Computed values

[r2SCAN+rVV10] amorphous InGaZnO4, reaction Zn-O + HBr → Zn-Br + H-O of one molecule with one Zn-O bond, at one 1.98 Å bond picked as typical, with the attacked Zn bonded to 4 O, and the leaving O to 3 Zn and 1 In at angles of 86°, 109° and 114° to the bond, in the product (remark: a learned potential made the glass; other bonds change too; the molecule falls apart with no barrier; the attacked bond doesn't fully break): partial charge of the attacked zinc from Bader analysis = 1.27 e, leaving O Bader charge = -1.30 e, Bader charge on the Br atom of the molecule = -0.58 e, QTAIM charge of the transferred H atom = 0.64 e